{"formula": "O vacancy in the near-interface region of crystalline monoclinic HfO2(001) on amorphous SiO2", "case": "d = 6.2 Å from interface 1 into a-SiO2, local coordination 2 × Si", "xc": "TASK", "remark": "one site in one model; a metastable level in HSE06; the same calculation in HSE06 missed its lab check", "trap energy above the monoclinic HfO2 valence band, +1/0 transition [eV]": 0.86}